r2SCAN-D4//ωB97X-D3(BJ) gives the gas-phase ion-pair formation e⁻ + PtCl2(tmeda) → PtCl2⁻ + tmeda⁺ + e⁻ (tmeda: tetramethylethylenediamine) (remark: not checked against measurements) a thermochemical threshold Eth(0 K) of 6.46 eV. HSE06 gives a substitutional cobalt impurity at the magnesium site in magnesium oxide (defect charge +2, electron spin 1/2, symmetry close to trigonal D3d) an integrated spin density summed over all Co sites of 1.19 electrons, an integrated spin density summed over all Mg sites of 0.01 electrons and an integrated spin density summed over all O sites of -0.20 electrons. r2SCAN+rVV10//rev-vdW-DF2 gives the reaction AlH3(N(CH3)3)* → AlH3* + N(CH3)3* on Al-terminated θ-CuAl2(001) precovered with 3.3 (Cp) per nm² (slab area 1.83 × 10⁻¹⁴ cm² per cell) (remark: the same calculation in rev-vdW-DF2 missed its lab check on clean surfaces' barriers; the barrier may be far too high, as the path may not begin at the reactant's lowest pose; the saddle has no imaginary mode on a rigid slab; the surface itself rearranges; the layer rearranges into a higher form than its reference, and a lower one may exist; the search may have missed a lower arrangement of the layer; the clean surface's cell may differ in width) a transition-state destabilisation relative to the clean surface, both energies referenced to the gas (positive = less stable) of 0.74 eV. HSE06 predicts that an interstitial palladium atom in α-tellurium dioxide (remark: a lower state may be missing; less sure for a partly filled d or f shell; a charge may not be stable; the host's gap may be too narrow; this method missed its lab check) has a transition level (4+/2+) above Ev of 0.19 eV and a transition level (4+/2+) below Ec of 4.01 eV. RPBE//rev-vdW-DF2 predicts that the reaction Ru(dmbd)(CO)3(g) + 6 AlH3(N(CH3)3)(g) → RuAl6(s) + 6 N(CH3)3(g) + 2 CH3CHCH2(g) + 3 CO(g) + 8 H2(g) (dmbd: 2,3-dimethylbutadiene) (remark: this method missed its lab check, putting depositions too far uphill) has a reaction energy without zero-point or thermal corrections of -1.42 eV, a thermodynamic driving force as ΔG of reaction at 200 °C, each gas at 1 bar of -9.29 eV, a thermodynamic driving force as ΔG of reaction at 300 °C, each gas at 1 bar of -10.83 eV and a thermodynamic driving force as ΔG of reaction at 400 °C, each gas at 1 bar of -12.38 eV. rev-vdW-DF2 gives an adatom of Ta on free-standing monolayer 2H-WS2 (remark: the same atoms are lower as another defect; not checked against measurements) a formation energy for charge state q = 0, with μ_Ta from body-centered cubic Ta of 5.51 eV. r2SCAN with HSE06 band edges predicts that a substitutional silver impurity at the aluminum site in rhombohedral perovskite lanthanum aluminate (remark: less sure for a partly filled d or f shell; r2SCAN misplaces the host's 4f levels; the host's gap may be too narrow) has a double acceptor level (−/2−) above Ev of 3.22 eV and a double acceptor level (−/2−) below Ec of 2.10 eV. r2SCAN gives a Zn atom (bonded to 5 O; 3.99 Å from the defect) at an O vacancy (charge 0; the missing O was bonded to 3 In; nearest metals In at 1.6 Å, In at 2.0 Å, In at 2.4 Å, Zn at 3.1 Å and In at 3.5 Å) in In-Zn-O in the amorphous phase (In:Zn at. ratio 2:1) (remark: not checked against measurements; a learned potential made the glass; with the core hole its sign may differ) a ΔEB(Zn 1s, initial state) with respect to the pristine-film Zn average of 0.30 eV and an initial-state ΔBE(Zn 1s) vs. the same atom without the defect of 0.14 eV. HSE06 gives F on O's site next to a vacancy of O in ZrSiO4 (I41/amd) (charge 0, spin 1/2, about Cs symmetry, nucleus: Zr with 7 O at 2.10 to 2.29 Å, 3.01 Å from the atom with the most spin) (remark: hardly checked against measurements for such a metal; this charge is never the stable one; much of the isotropic part may be the PAW potential's error; the isotropic part is numerically unsure by about 3 MHz; the orbital term is left out, and may be large; the isotropic part lacks core polarization) an a_iso(⁹¹Zr) of -19.9 MHz. r2SCAN predicts that an H atom (of a hydroxyl; nearest O at 0.969 and 3.08 Å; its O has In at 2.21 Å (which has 6 O), In at 2.24 Å (6 O), In at 2.25 Å (6 O); H at 1.64 Å) at two interstitial H from a split H2 (charge 0; as one H on metal and a hydroxyl; the metals nearest to either H are In at 1.7 Å, In at 2.7 Å, In at 2.8 Å, In at 2.9 Å and In at 3.2 Å) in In2O3 (amorphous) (remark: such values missed their lab check, which had only other elements; a learned potential made the glass; includes a lasting rearrangement of the glass) has an electric quadrupole coupling constant C_Q of the ²H nucleus of 0.285 MHz and an asymmetry parameter of the nuclear quadrupole interaction of 0.02. HSE06-D3(BJ)//r2SCAN+rVV10 with a ωB97M-V cluster correction predicts that the etch step (*N)2(*NH)Ti(NH2) + HF(g) → (*N)2(*NH)TiF + NH3(g) (HF replacing NH2; Ti in place of the reacting Si atom) on β-Si3N4(0001) with a mixed termination of 6.0 NH2 nm⁻² and 6.0 NH nm⁻² (simulation box with 1.50 nm² in-plane area) (remark: not checked against measurements) has a relative energy of the separated products (separated reactants = 0) of -1.29 eV, an E(adsorbed products) − E(separated reactants) of -1.50 eV and a desorption energy E_des of the volatile product of 0.21 eV. HSE06-D3(BJ)//r2SCAN+rVV10 with a CCSD(T) cluster correction gives the etch step H(g) → H (on its neighbour Si), with the surface's Si-Si parted (the first reaction of H• near the Si-Si back bond of (*GeCl)(*Si)2SiCl) on Si0.5Ge0.5(100)-(2×1) with its dimer atoms each bearing one Cl (near the site: one Si atom starts bonded to Si at 2.36, Si at 2.36, Si at 2.39, Ge at 2.41 Å, 1.22 nm² cell) (remark: this method missed its lab check on barriers; another bond may react more easily; one random arrangement of the alloy; semilocal DFT tends to lower or remove radicals' barriers; the saddle may be that of another motion) an energy barrier from the adsorbed state of 0.05 eV, an ETS − E_separated reactants of 0.03 eV, an activation barrier in the reverse direction of 0.93 eV and an Ea,overall (largest rise from any state to a later one) of 0.05 eV. ωB97M-V//ωB97X-D3(BJ) gives the complex between the products Al(CH2)(CH3)Cl and OH of the gas-phase Al(CH3)2Cl + O abstraction reaction (triplet state) (remark: not checked against measurements) a relative enthalpy at 298 K (vs. separated reactants) of -223.1 kJ/mol. DD-PBE0 on HSE06 geometries gives a substitutional chromium impurity at the gallium site in gallium phosphide (charge -2, spin 5/2, about Td symmetry, nucleus: Ga with 4 P at 2.31 to 2.38 Å, 3.83 Å from the atom with the most spin, mean of 12 alike) a local spin population from Voronoi analysis of 0.028 electrons. HSE06 ΔSCF on r2SCAN+rVV10 geometries gives a C atom (in C5H5Ni; bonded to H, 2 C and Ni; one of 5 alike) of the adsorbed product of the step O-H* + NiCp2 → O-Ni(C5H5)* + CpH on OH-terminated α-cristobalite SiO2(101) bearing 4.9 single Si–OH groups per square nanometer (at a coverage of 0.61/nm²) (remark: its lab check passed, but had no case like this; the product may have lower forms) a C 1s BE (vs. E_vac of the adsorbate-free surface, one-point calibration to experiment) of 290.63 eV. r2SCAN predicts that an In atom (bonded to 4 O; to 5 O without the defect; 3.81 Å from the defect) at interstitial H (charge +1; as a hydroxyl; nearest metals Zn at 2.5 Å, In at 2.7 Å, Zn at 3.0 Å, Zn at 3.1 Å and Ga at 3.4 Å) in InGaZnO4 in a low-density amorphous state at 5.24 g/cm³ (remark: such values missed their lab check, which had only other elements; a learned potential made the glass; includes a lasting rearrangement of the glass) has a ¹¹⁵In NQCC (C_Q) of 325 MHz and an asymmetry parameter of the nuclear quadrupole interaction of 0.59.